Within an optimally tuned hybrid (PBE-based), Al1 Na1 S4 Si1 (space group I-4) is found to have a calculated Eg^dir − Eg (optimally tuned hybrid) of 0.04 eV, an optimally tuned short-range exact-exchange fraction of 36.9 % and a spread of the Wannier function used for tuning of 1.89 Å².
Within an optimally tuned hybrid (PBE-based, with a spin-orbit correction), Br1 O1 Sc1 (space group Pmmn) is found to have a calculated Eg^dir − Eg (optimally tuned hybrid) of 0.00 eV.
Cs2 F9 Sb1 Tl4 (space group P1) was studied in an optimally tuned hybrid (PBE-based, with a spin-orbit correction), where its calculated Eg^dir − Eg (optimally tuned hybrid) equals 0.02 eV.
Within an optimally tuned hybrid (PBE-based, with a spin-orbit correction), Ga1 H2 Rb1 (space group Pnma) is found to have a calculated Eg^dir − Eg (optimally tuned hybrid) of 0.10 eV.
Cd1 K2 O2 (space group Pbcn) was studied in an optimally tuned hybrid (PBE-based, with a spin-orbit correction), where its calculated Eg^dir − Eg (optimally tuned hybrid) equals 0.05 eV.
Within an optimally tuned hybrid (PBE-based), Al1 K1 S2 (space group P212121) is found to have a calculated Eg^dir − Eg (optimally tuned hybrid) of 0.00 eV, an optimally tuned short-range exact-exchange fraction of 38.4 % and a spread of the Wannier function used for tuning of 2.01 Å².
Within an optimally tuned hybrid (PBE-based, with a spin-orbit correction), LuCuS2 (space group P3m1) is found to have a calculated Eg^dir − Eg (optimally tuned hybrid) of 0.75 eV.
Within an optimally tuned hybrid (PBE-based, with a spin-orbit correction), KY2CuS4 (space group Cmcm) is found to have a calculated Eg^dir − Eg (optimally tuned hybrid) of 0.15 eV.
Within an optimally tuned hybrid (PBE-based, with a spin-orbit correction), Ba1 Hg1 O2 (space group P63/mmc) is found to have a calculated Eg^dir − Eg (optimally tuned hybrid) of 0.33 eV.
BaHPO4·H2O (space group P1) was studied in an optimally tuned hybrid (PBE-based, with a spin-orbit correction), where its calculated Eg^dir − Eg (optimally tuned hybrid) equals 0.32 eV.
LiAl(SO4)2 (space group P-4) was studied in an optimally tuned hybrid (PBE-based), where its calculated Eg^dir − Eg (optimally tuned hybrid) equals 0.00 eV, its optimally tuned short-range exact-exchange fraction equals 46.8 % and its spread of the Wannier function used for tuning equals 2.76 Å².
Within an optimally tuned hybrid (PBE-based, with a spin-orbit correction), cubic perovskite RbMgF3 (space group Pm-3m) is found to have a calculated Eg^dir − Eg (optimally tuned hybrid) of 0.04 eV.
PbPd2O6 (space group P-31m) was studied in an optimally tuned hybrid (PBE-based, with a spin-orbit correction), where its calculated Eg^dir − Eg (optimally tuned hybrid) equals 0.41 eV.
Within an optimally tuned hybrid (PBE-based, with a spin-orbit correction), Hg3C2H2 (space group I213) is found to have a calculated Eg^dir − Eg (optimally tuned hybrid) of 0.00 eV.
chalcopyrite CuAlS2 (space group I-42d) was studied in an optimally tuned hybrid (PBE-based, with a spin-orbit correction), where its calculated Eg^dir − Eg (optimally tuned hybrid) equals 0.00 eV.
TlAgS (space group Pnma) was studied in an optimally tuned hybrid (PBE-based, with a spin-orbit correction), where its calculated Eg^dir − Eg (optimally tuned hybrid) equals 0.00 eV.
Within an optimally tuned hybrid (PBE-based, with a spin-orbit correction), scheelite-type CaSeO4 is found to have a calculated Eg^dir − Eg (optimally tuned hybrid) of 0.04 eV.
Within an optimally tuned hybrid (PBE-based, with a spin-orbit correction), vacancy-ordered double perovskite Cs2HfCl6 is found to have a calculated Eg^dir − Eg (optimally tuned hybrid) of 0.00 eV.
Within an optimally tuned hybrid (PBE-based, with a spin-orbit correction), Cl6 Hf1 K2 (space group P21/c) is found to have a calculated Eg^dir − Eg (optimally tuned hybrid) of 0.01 eV.
As1 O4 P1 (space group Pnma) was studied in an optimally tuned hybrid (PBE-based, with a spin-orbit correction), where its calculated Eg^dir − Eg (optimally tuned hybrid) equals 0.03 eV.
Within an optimally tuned hybrid (PBE-based, with a spin-orbit correction), chalcopyrite CaGeN2 is found to have a calculated Eg^dir − Eg (optimally tuned hybrid) of 0.00 eV.
ordered Mg0.25Zn0.75Te (space group I-42m) was studied in an optimally tuned hybrid (PBE-based, with a spin-orbit correction), where its calculated Eg^dir − Eg (optimally tuned hybrid) equals 0.00 eV.
Bi1 Hf2 O6 Rb1 (space group R3) was studied in an optimally tuned hybrid (PBE-based, with a spin-orbit correction), where its calculated Eg^dir − Eg (optimally tuned hybrid) equals 0.19 eV.
Within an optimally tuned hybrid (PBE-based, with a spin-orbit correction), Cs2 Se1 (space group Fm-3m) is found to have a calculated Eg^dir − Eg (optimally tuned hybrid) of 0.57 eV.